Task: estimate the DFT-PBEsol result for neutral antisite As on the Rh sublattice (AsRh) in NiRhAs (No. 129) (24 atoms per supercell).
Answer: electronic density of states near the Fermi level (within about 0.4 eV) 0.401 states/eV per atom

Task: estimate the DFT-PBEsol result for a neutral vacancy on the Mg sublattice (VMg) (next to 4 Ga and 4 K) in Ga$_{3}$Mg$_{3}$K$_{2}$ (No. 160) (32 atoms per supercell).
Answer: electronic density of states near the Fermi level (within about 0.4 eV) 0.333 states/eV per atom

Task: estimate the DFT-PBE result for AlAgCu2 (P2/m).
Answer: electronic density of states near the Fermi level (within about 0.4 eV) 0.296 states/eV per atom

Task: estimate the DFT-r2SCAN result for a neutral C vacancy (site 1 of 3) in Ta4NbC5 (R-3m) (40-atom cell).
Answer: electronic density of states near the Fermi level (within about 0.4 eV) 0.321 states/eV per atom

Task: estimate the DFT (LDA) result for a neutral vacancy on the S sublattice (VS) (site 2 of 6) in NbTaPdS$_{6}$ (No. 8) (27 atoms per supercell).
Answer: electronic density of states near the Fermi level (within about 0.4 eV) 0.285 states/eV per atom

Q: What does DFT-PBE give for neutral antisite vanadium on the Nb sublattice in VNbTaN$_{3}$ (No. 38) (30 atoms per supercell)?
A: The electronic density of states near the Fermi level (within about 0.4 eV) is 0.165 states/eV per atom.

Task: estimate the DFT-PBE result for a Ca-for-Y substitution (CaY) in Ga$_{5}$CoY (No. 123) (1 of 4 replaced).
Answer: electronic density of states near the Fermi level (within about 0.4 eV) 0.347 states/eV per atom

Task: estimate the DFT-PBEsol result for CoMnO$_{2}$ (No. 164).
Answer: electronic density of states near the Fermi level (within about 0.4 eV) 0.765 states/eV per atom, degree of spin polarisation around E$_{F}$ -68.80 % and maximum spin magnetic moment on a single atom 2.044 μ_B

Q: What does DFT-r2SCAN give for an Ag-for-Pb substitution (AgPb) in Pb$_{3}$La$_{4}$ (No. 220) (1 of 12 replaced)?
A: The electronic density of states near the Fermi level (within about 0.4 eV) is 0.618 states/eV per atom.

Task: estimate the DFT-PBE result for C15 Laves phase Pd$_{2}$Ba.
Answer: electronic density of states near the Fermi level (within about 0.4 eV) 0.300 states/eV per atom

Q: What does DFT-PBEsol give for an As-for-Si substitution (AsSi) (next to 3 Co, 1 Ni and 6 Si) in Ni$_{2}$CoSi$_{6}$ (No. 164) (1 of 24 replaced)?
A: The electronic density of states near the Fermi level (within about 0.4 eV) is 0.234 states/eV per atom.

Q: What does DFT-r2SCAN give for a neutral N interstitial defect (N$_{\mathrm{i}}$) in B20 AlPt (No. 198) (32 atoms per supercell)?
A: The electronic density of states near the Fermi level (within about 0.4 eV) is 0.187 states/eV per atom.